DFT results

Task: estimate the HSE06-D3(BJ)//r²SCAN+rVV10 result for the etch step (*Si)3Si(OH) + HF(g) → (*Si)3SiF + H2O(g) (HF replacing OH) on Si(111), with one OH on each top Si atom (1.15 nm² cell) (remark: r2SCAN+rVV10 missed its lab check on barriers).
Answer: E(TS) − E(adsorbed state) 0.91 eV, E$_{TS}$ − E$_{separated}$ reactants 0.18 eV and transition-state energy relative to the adsorbed products 0.68 eV

Task: estimate the r²SCAN result for vacancy-mediated Ru diffusion in cubic N1 Zr1 in Fm$\bar{3}$m (N-site substitutional–vacancy pair, vacancy also on the N site) (remark: not checked against measurements; activation energies built on it missed their lab check).
Answer: migration barrier in all three dimensions 3.12 eV and highest saddle-point energy for solute jumps, relative to the most stable solute–vacancy pair 1.79 eV

Q: What does r²SCAN give for the Rh-site vacancy at the Al/Rh-terminated surface of the CsCl-type RhAl(110) slab (non-reconstructed surface) (remark: not checked against measurements)?
A: The hTST prefactor for jumps across [001] is 47 THz and the TS imaginary frequency, magnitude, across [001] is 2.1 THz.

Task: estimate the ωB97M-V//ωB97X-D3(BJ) result for the unimolecular decomposition of the isolated RhH(PF$_3$) cation to RhH + PF$_3$⁺ (remark: not checked against measurements).
Answer: energy of dissociation at 0 K 5.42 eV

Q: What does HSE06 + Boltzmann transport with a constant relaxation time give for tetragonal Cu2 Si2 Y1 in I4/mmm (cell and coordinates from the r²SCAN meta-GGA) (remark: the same calculation in r2SCAN missed its lab check on Hall coefficients for a constant mean free path)?
A: The ordinary Hall coefficient for B ∥ a and ω$_{cτ}$ ≪ 1 at 295 K (R$_H$ < 0 for electrons) is 1.63 ×10⁻¹⁰ m³/C, the low-field ordinary Hall coefficient R$_H$ at 295 K for B ∥ c is 0.492 ×10⁻¹⁰ m³/C and the direction-averaged ordinary low-field Hall coefficient R$_H$ at 295 K (negative for electrons) is 1.25 ×10⁻¹⁰ m³/C.

Q: What does r²SCAN+rVV10 give for 1T-PtS$_2$ monolayer, free-standing, with adjacent upper-face and lower-face S vacancies at minimum separation and one Mo atom (at the preferred binding site) (remark: a lower state that displaces an atom of the sheet isn't counted)?
A: The perpendicular distance from the mid-plane of the sheet is 0.58 angstrom, the QTAIM charge of Mo is 1.27 e, the Hirshfeld-partitioned spin magnetization on Mo is 1.50 μ_B, the M$_{tot}$ is 2 μ_B, the d$_{min}$(Mo–S) is 2.27 angstrom and the d$_{min}$(Mo–Pt) is 2.38 angstrom.

Task: estimate the r²SCAN ΔSCF on r²SCAN+rVV10 geometries result for a Hf atom (bonded to 4 N, and to 3 Rh of the surface) of intact adsorbed Hf(NMe2)4 on adsorbate-free Rh(111) (at a coverage of 1.01/nm²) (remark: its lab check passed, but had no case like this; its calibration, in a metal, may not carry over; less sure for a transition metal in a compound).
Answer: Hf 4f7/2 BE (vs. E$_F$, one-point calibration to experiment) 15.17 eV

Q: What does r²SCAN+rVV10 give for one Ru atom on free-standing monolayer 1H-MoS2 with one S vacancy in the upper face (at the transition state for passing through)?
A: The height above the mid-plane of the sheet is -0.57 angstrom, the QTAIM charge of Ru is 0.09 e, the Hirshfeld-partitioned spin magnetization on Ru is 0.49 μ_B, the M$_{tot}$ is 0 μ_B, the d$_{min}$(Ru–Mo) is 2.14 angstrom and the d$_{min}$(Ru–S) is 2.23 angstrom.

Task: estimate the ωB97M-V//ωB97X-D3(BJ) result for the reaction CoBr(CO)$_3$⁺(g) → Co(CO)$_3$⁺(g) + Br(g) (remark: not checked against measurements; a ground state's spin is unsure).
Answer: energy of dissociation at 0 K 1.51 eV

Task: estimate the RPBE + defect scattering theory result for a Mo-on-Al antisite defect (MoAl) in cubic Al1 Mo3 in Pm$\bar{3}$n (remark: not checked against measurements).
Answer: Δρ$_0$/c in the dilute limit 41.2 μΩ cm per at.%

Q: What does GGA-PBEsol give for Ca-alloyed SrTiO$_3$ perovskite with 4 Ca on the Sr sublattice per 8 formula units (one quasi-random cell, (001) film clamped to the lattice of SrRuO3, space group Pm, pseudocubic axes a ≤ b, single domain at 0 K and fixed strain) (remark: the same calculation in r2SCAN+rVV10 missed its lab check; the perovskite cell's tilts and polarity may come from its cation order; for one orientation of the dopants; the cell is polar, so this may be a frozen ferroelectric's response; omits the quantum motion that keeps real SrTiO3 non-polar)?
A: The lowest principal value of the static dielectric constant κ is 35.3, the intermediate principal static relative permittivity is 96.9 and the maximum static dielectric eigenvalue ε$_{max}$ is 117.

Task: estimate the RPBE//rev-vdW-DF2 result for Ir(CH$_2$CHCH$_2$)$_2$(CH$_2$CCH$_2$)* → Ir(CH$_2$CHCH$_2$)$_2$* + CH$_2$CCH$_2$* on Ir(211) (remark: the top lies below the separated reactants or products).
Answer: E$_{TS}$ − E$_{IS}$, with the adsorbed reactant as initial state -0.03 eV

Q: What does LAK on r²SCAN geometries give for an O atom (bonded to 2 In, 1 Ga and 1 Zn; 3.82 Å from the defect) at an O vacancy (charge +2; the missing O was bonded to 2 In, 1 Ga and 1 Zn; nearest metals Zn at 1.9 Å, Ga at 2.0 Å, In at 2.3 Å, In at 3.1 Å and In at 3.6 Å) in amorphous InGaZnO4 of low density (5.24 g/cm³) (remark: such values missed their lab check; a learned potential made the glass; includes a lasting rearrangement of the glass)?
A: The C_Q(¹⁷O) is -3.27 MHz.

Task: estimate the rev-vdW-DF2//r²SCAN+rVV10 result for the reaction O-H* + RuCpEt(CO)2 → O-Ru(C5H5)(CO)2* + C2H6 (RuCpEt(CO)2 = dicarbonyl(cyclopentadienyl)(ethyl)ruthenium) at a full inhibitor layer of bis(dimethylamino)dimethylsilane (bound by SiMe2(NMe2)2 + H* → SiC4H12N* + C2H7N; 0.7 per nm²) on methylated amorphous SiO2 (a model of SiOCH), with 2.8 Si-CH3 and 1.4 OH per nm² (1.45 nm² cell) (remark: not checked against measurements; one patch of a glass that a learned potential made; the slab may have a lower form).
Answer: reaction energy from the separated reactants to the adsorbed products -0.10 eV

Q: What does r²SCAN + Kubo-Greenwood on PBEsol geometries give for randomly placed interstitial N atoms in CoSi in P213 (6.2 per 100 lattice sites, atoms at rest, averaged over directions) (remark: not checked against measurements; unreliable and perhaps mostly an artifact, as the method gives even the perfect crystal a sizable resistivity; the host has few or slow carriers, so it may be off severalfold; run without spin, though such a defect may be magnetic)?
A: The residual electrical resistivity is 422 uOhm cm and the residual electrical resistivity normalized by defect concentration is 68 μΩ cm per % of sites.

Task: estimate the harmonic transition-state theory on RPBE//rev-vdW-DF2 result for the elementary step HCN* + * → CH* + N* on NbSi$_2$(10$\bar{1}$2) with Si termination (remark: the barrier may be far too high, as the path may not begin at the reactant's lowest pose).
Answer: decadic logarithm of the forward rate coefficient in s⁻¹ at 200 °C 3.8, decadic logarithm of the forward rate coefficient in s⁻¹ at 300 °C 5.5, decadic logarithm of the forward rate coefficient in s⁻¹ at 400 °C 6.7 and log₁₀ of the surface reaction probability per collision from the gas phase at 300 °C -0.6